First-principles data

trigonal La9In3C2 (space group P-3m1, trigonal); r2SCAN; D(E_F): 0.53 per eV per atom
LaZn3Ga (space group I4mm); r2SCAN; D(E_F): 0.37 per eV per atom